Simulation summary

Formula & System & Theory & Remark & Result \\
\hline
Sb at the (10-11)[1-210] symmetric tilt grain boundary in hcp Ru & one solute atom per 0.66 nm² & PBEsol & the same calculation in r2SCAN missed its lab check & solute binding energy at the most stable site relative to a substitutional site in bulk Ru, negative if bound -0.33 eV \\
Mo at the coincidence-site interface formed by Ru(0001) and WC-structure TaN(0001) with N termination & most compressed Ru site substituted (one solute per 1.01 nm²), 16:13 commensurate cells, misorientation 13.9°, TaN strains 2.2% and 2.2% & r2SCAN & not checked against measurements; an idealized interface, with no sites tried inside the TaN & solute binding energy relative to a substitutional site in bulk Ru, negative if bound -0.74 eV \\
Ag at the Ru(0001)/O-terminated α-quartz SiO$_{2}$(0001) coincidence interface & substitution at the most open Ru site, coverage one solute per 0.82 nm², 13 and 4 surface cells matched, relative rotation 13.9°, SiO$_{2}$ strained -0.9% and -0.9% & r2SCAN & not checked against measurements; an idealized interface, with no sites tried inside the SiO2 & solute binding energy relative to a substitutional site in bulk Ru, negative if bound -1.61 eV \\